{"compound": "K3Pa2NpN6", "space_group": "C2/m", "method": "r2SCAN", "energy above hull (E_hull) [meV per atom]": 27}
{"compound": "Ba4Bi2O", "space_group": "I4mm", "system": "electrons", "method": "HSE06 + spin-orbit coupling", "maximum PF/τ at 600 K [×10¹⁰ W/(m K² s)]": 11, "maximum PF/τ at 900 K [×10¹⁰ W/(m K² s)]": 25}